Calculated properties

Q: What does HSE give for AgVO₂(OH)₂ (space group C2/c, monoclinic)?
A: The calculated band gap is 3.3 eV.

Q: What does HSE give for Bi₂TeO₆ (space group P321, trigonal)?
A: The calculated band gap is 3.3 eV.

Task: estimate the r²SCAN result for HfFeSn (space group F-43m, cubic) (species: As Ge Sb).
Answer: energy given off on taking up solid As 1.92 eV per As atom, mass that the first step takes up as As 3.2 %, energy given off on taking up solid Ge 1.3 eV per Ge atom, mass that the first step takes up as Ge 3.1 %, energy given off on taking up solid Sb 0.46 eV per Sb atom and mass that the first step takes up as Sb 6.5 %

Task: estimate the r²SCAN result for TiVCoHg (space group P4/nmm, tetragonal).
Answer: density 9.69 g/cm³, energy above competing phases 104 meV/atom, cohesive energy 3.74 eV/atom and states at Fermi level 0.77 per eV per atom

Task: estimate the HSE result for Zn₃Ga₆AlGe₃N₁₃ (space group P6₃, hexagonal).
Answer: calculated band gap 2.8 eV

Task: estimate the r²SCAN result for Ga₄Ti₇O₁₆ (space group R-3m, rhombohedral) (remark: the magnetic order is undecided).
Answer: lead of parallel spins over the best other order -14 meV per magnetic atom

Task: estimate the r²SCAN result for Rh2AlSn (space group P4/mmm).
Answer: volume 15 Å³ per atom

Q: What does HSE give for La2O2(SeO4) (space group C2/c)?
A: The energy above competing phases is -84 meV/atom.

Task: estimate the HSE result for Ga₇Ti₈SbO₂₈ (space group P1, triclinic).
Answer: volume 13 Å³ per atom

Q: What does GGA-PBEsol give for the (110) surface of BeAl2C2 (space group I-42d)?
A: The ionization potential is 5.0 eV.

Task: estimate the r²SCAN result for Zr₆Ti₁₂TaSbO₄₀ (space group P2, monoclinic).
Answer: net moment 0.0 μB per atom

Q: What does r²SCAN give for Li₅AlHF₇ (space group P2₁3, cubic)?
A: The energy of formation is -3.0 eV per atom.

Q: What does DD-RSH-CAM with spin-orbit coupling give for CsNO2 (space group P3121)?
A: The calculated excess of the least direct gap over the band gap by DD-RSH-CAM is 0.15 eV.

Q: What does r²SCAN give for Zr5Ge3 (space group I4/mcm)?
A: The shear modulus is 77 GPa and the Young's modulus is 191 GPa.

Q: What does r²SCAN+rVV10 give for the (0001) surface of Na₂Th₃Ge₃ (space group P6₃/mcm, hexagonal)?
A: The work function is 2.6 eV.

Task: estimate the r²SCAN result for the (0 0 1) surface of MgIr₃Ge₂ (space group Pnma, orthorhombic) (remark: on (001), with the saddle 0.49 eV below the gas).
Answer: barrier to splitting gaseous H2O in r2SCAN 0.00 eV

Q: What does r²SCAN give for Li₂CaLuMgGaN₄ (space group P2₁/m, monoclinic)?
A: The energy of formation is -1.0 eV per atom.

Task: estimate the NEVPT2 result for Na₂GaIO₆ (space group P2₁/c, monoclinic).
Answer: energy of Cr³⁺'s ⁴T2 band 1.66 eV and energy of Cr³⁺'s ⁴T1(F) band 2.59 eV

Task: estimate the r²SCAN+rVV10 result for Nb₃W₂Si₃C (space group P6₃/mcm, hexagonal).
Answer: bulk modulus 249 GPa

Task: estimate the r²SCAN result for YZrAs (space group P4/nmm).
Answer: energy of formation -1.1 eV per atom

Q: What does r²SCAN0 give for BaPd7ClF15 (space group Pm)?
A: The calculated band gap is 4.3 eV.

Measurements on Zn2TiO4 (cubic inverse spinel, Fd-3m) find an optical gap of 3.56 eV (direct Tauc plot, phase assigned within multiphase powder, diffuse reflectance Tauc plot).
Task: estimate the HSE result for Zn₂TiO₄ (space group R-3, rhombohedral).
Answer: calculated band gap 5.1 eV

Q: What does r²SCAN give for MnSc₃Zr₄N₈ (space group C222, orthorhombic)?
A: The bulk modulus is 232 GPa.

Task: estimate the r²SCAN+rVV10 result for Sr₃(AsO₄)₂ (space group R-3m, rhombohedral).
Answer: volume 14 Å³ per atom

Task: estimate the r²SCAN result for MnGa4Al (space group I4/mcm).
Answer: net moment 0.0 μB per atom

Task: estimate the r²SCAN result for the (1 1 0) surface of MnOs₂ (space group P2/m, monoclinic).
Answer: surface energy 2.8 J/m²

Task: estimate the RPBE result for the (10-10) surface of Ir₂SnSb (space group P-6m2, hexagonal) (slab: large).
Answer: adsorption energy of H by RPBE -0.57 eV, adsorption energy of S by RPBE -0.61 eV and adsorption energy of H less that of S by RPBE 0.04 eV

Task: estimate the r²SCAN+rVV10 result for Rb₃Na(TeO₃)₂ (space group P-3, trigonal).
Answer: density-of-states mass of the electrons 2.10 mₑ, density-of-states mass of the holes 2.10 mₑ, electrons' least distance to the next band, among the states near their edge 0.67 eV, electron mass in the lightest direction 1.23 mₑ, electron mass in the heaviest direction 1.83 mₑ and distance from the electrons' edge to the other spin's 0.00 eV

Q: What does r²SCAN+U, without spin-orbit coupling, over all directions give for InVI₃ (space group Cmcm, orthorhombic)?
A: The mean electron mass is 4.37 electron masses.

Q: What does derived from HSE06, and from the study of doping limits (r²SCAN+rVV10, against HSE06's band edges) give for Li3MgBeAl7Sb4Te8 (space group P1)?
A: The span between the two doping limits is 0.20 eV.

Q: What does the study of adsorption in HSE06+D4 (starting from r²SCAN's structures) give for the (1 0 0) surface of YGaN₂ (space group Pna2₁, orthorhombic) (slab: large)?
A: The adsorption energy of H by HSE06+D4 is -0.56 eV.

Task: estimate the r²SCAN result for ZrRhSi (space group Pnma, orthorhombic).
Answer: mean energy of a set of vacancies 2.46 eV